Computed values

bare Ge(100) showing the p(2×2) buckled-dimer structure, reaction Zr(NMe2)4 → Zr(NMe2)3* + NMe2* (dissociative adsorption), lateral cell area of 1.28 nm² by r2SCAN+rVV10 (remark: crowded by its periodic images; the saddle may be that of another motion) -> d(Zr–Ge) at the TS (bond formed) 2.73 Å, d(N–Ge) at the TS (bond formed) 1.91 Å, transition-state interatomic distance of the Zr–N bond broken in the reaction 3.34 Å, lower-bound estimate of the transition structure's imaginary frequency 27 cm-1